Simulation summary

TaV2NbO10 (Amm2) by PBE -> formation energy -2.42 eV atom⁻¹
Na8SeS3 (Pm-3m) by PBEsol -> formation energy -1.06 eV atom⁻¹
In4GaPAs4 (I-4m2) by revTPSS (remark: doubtful: it includes the strain energy of another functional's geometry) -> formation energy -0.18 eV atom⁻¹
Mg2Zn3S5 (R3m) by r2SCAN (remark: doubtful: it includes the strain energy of another functional's geometry) -> formation energy -1.25 eV atom⁻¹
ScGa2AlN4 (Cm) by SevenNet-l3i5 (machine-learned potential) -> formation energy -0.79 eV atom⁻¹
GaAlB4As6 (Cm) by PET-OMat-S (machine-learned potential) -> formation energy 0.01 eV atom⁻¹
TiGa3 (Pm-3m) by r2SCAN+SOC (remark: doubtful: it includes the strain energy of another functional's geometry) -> formation energy -0.33 eV atom⁻¹
PbCdHgSeTe2 (Cm) by PET-MAD-S 1.6 (machine-learned potential) -> formation energy -0.43 eV atom⁻¹